First-principles data

With rev-vdW-DF2, we obtain for W2SeTe3 in P-6m2, hexagonal a volumetric mass density of 9.412 g/cc, a ⟨dNN⟩ of 2.674 Å, a cell parameter a of 3.480 Å and a mean distance between the tungsten site and the 6 closest atoms of 2.687 Å.

With r2SCAN, we obtain for TaVCN in R3m, rhombohedral (remark: doubtful: it includes the strain energy of another functional's geometry) a ΔEf of -0.90 eV per atom.

With HSE06@PBE, we obtain for SnWO5 in Pmm2, orthorhombic a calculated minimum direct band gap of 2.555 eV.

With PW91+SOC, we obtain for Hf5NbC3N3 in P3m1, trigonal (ε_biax = +1% in the (0001) plane) a near-Fermi-level density of states (DOS, window half-width ≈ 0.4 eV) of 0.264 states/eV per atom.

With PET-MAD-S 1.6 (machine-learned potential), we obtain for Al3PAs2 in Imm2, orthorhombic (remark: without LO-TO splitting) a highest optical phonon frequency at Γ of 413 cm^-1.

With PBE+U, we obtain for Ba3Al2SnO8 in Cm, monoclinic a hole conductivity effective mass (directional harmonic mean) of 2.023 m_e.

Calculations on TaRuCo2 in P4/mmm, tetragonal (+1.5% [001]/[110] shear strain) with PBEsol yield a near-Fermi-level density of states (DOS, window half-width ≈ 0.2 eV) of 1.074 states/eV per atom and a mean carrier speed at the Fermi energy of 3.122 10⁵ m/s.

With PBE, we obtain for AgCo in R-3m an average volume per atom of 14.6 Å3/atom.

With r2SCAN, we obtain for IrNiGeSi in Pmc21, orthorhombic a near-Fermi-level density of states (DOS, window half-width ≈ 0.2 eV) of 0.305 states/eV per atom.

Calculations on CoAgAl2 in P4/mmm, tetragonal with PBEsol yield a total magnetic moment per atom of 0.12 μB per atom.

Calculations on marcasite-type RuTe2 in Pnnm, orthorhombic with PBE yield a ΔEf of -0.35 eV per atom. In experiments on RuTe2 (pyrite type, Pa-3), the formation enthalpy is -179 kJ/mol (298 K).

Calculations on Pb2SO5 in C2/m with r2SCAN+rVV10 yield a calculated minimum direct band gap of 3.652 eV.

With PBE+U, we obtain for CaMgV2O6 in Cmcm, orthorhombic a ΔEf of -2.73 eV per atom.

With PBEsol, we obtain for Hf2ZrGeSi2N8 in C2, monoclinic (+2% [010] uniaxial strain) a cell parameter a of 9.287 Å, a unit-cell edge length b of 7.556 Å, a unit-cell edge length c of 6.571 Å, a volumetric mass density of 6.834 g/cc, a ⟨dNN⟩ of 1.812 Å and a shortest Si nearest-neighbour distance of 1.712 Å.

With LDA, we obtain for SnTiN2Cl2 in Pmm2, orthorhombic a ΔEf of -1.21 eV per atom.

With PBE, we obtain for MoNiP2 in P-3m1 a near-Fermi-level density of states (DOS, window half-width ≈ 0.2 eV) of 0.271 states/eV per atom.

With PBEsol, we obtain for a 2D sheet of TlGaSSe a mean in-plane stiffness (2D Young's modulus) of 57.45 N/m.

Calculations on TiMoAl4 in Amm2, orthorhombic (ε_biax = -1% in the (010) plane) with RPBE yield a near-Fermi-level density of states (DOS, window half-width ≈ 0.2 eV) of 0.660 states/eV per atom.

Calculations on GeSi7 in Pm with PBE yield a Hill shear modulus of 60.02 GPa and an E_Hill of 145.8 GPa.

Calculations on SrAlSiH in P3m1, trigonal with r2SCAN yield a ΔEf of -0.53 eV per atom.

Calculations on Cd2SSe in R3m, rhombohedral (+3.6% [11-20]/[0001] shear strain) with PBE (remark: doubtful: the differences between the cells may be largely numerical noise or rounding) yield a me* of 0.08 m_e.

With HSEsol, we obtain for KCdF3 in Pm-3m (on the lattice of KMnF3) a calculated electronic band gap of 4.98 eV.

Calculations on Y4S3Te3 in R3m with PBE+D3(BJ) yield a volumetric mass density of 4.987 g/cc, a ⟨dNN⟩ of 2.854 Å, a cell parameter a of 4.085 Å, a unit-cell edge length c of 57.68 Å and a mean distance between the yttrium site and the 6 closest atoms of 2.882 Å.

Calculations on ScNi2Si3 in I4/mmm with PBE yield a total magnetic moment per atom of 0.00 μB per atom.